First-principles data

compound & space group & system & functional & result \\
\hline
(110)-oriented PbZrO$_4$ surface & I4$_1$/a, No. 88 & film thickness 7.4 Å & MACE-MPA-0 (machine-learned potential) & surface formation energy 0.86 J m-2 \\
Sc$_5$Si$_3$ & P6$_3$/mcm, No. 193 & W at the Sc position (15-fold site), substituted fraction x = 1/30 & r2SCAN & ΔE$_{sub}$ 1.93 eV \\